Within GGA-PBEsol, lacunar spinel AlMo4S8 (F-43m, no. 216) is found to have a calculated band gap of 0.00 eV.
Within PBEsol, with HSE06's band energies, zinc blende beryllium monosulfide is found to have a momentum relaxation time of holes of 62 fs, a hole mobility from full matrix elements, along the best axis of 140 cm²/(V s), a size of the Seebeck coefficient with 10¹⁸ holes per cm³, by that model of 490 μV/K, a holes' density-of-states mass on HSE06's bands of 1.37 mₑ, a weighted electron mobility, the mobility times the density-of-states mass to the power 3/2 of 440 cm²/(V s) and a weighted hole mobility, the mobility times the density-of-states mass to the power 3/2 of 230 cm²/(V s).
orthorhombic tungsten monoboride was studied in r2SCAN meta-GGA, where its density equals 15.63 g/cm³, its energy above competing phases equals 14 meV/atom, its cohesive energy equals 7.44 eV/atom and its states at Fermi level equals 0.38 per eV per atom. As measured, it has a density of 16 g/cm³ (β). As measured, WB (tetragonal, I41/amd) has a cohesive energy of 7.73 eV per atom (atomization energy from thermochemical data at 298 K).
Fe3 Ga1 N1 (R-3m, no. 166) was studied in r2SCAN meta-GGA, where its magnetic moment equals 0.00 μB/atom.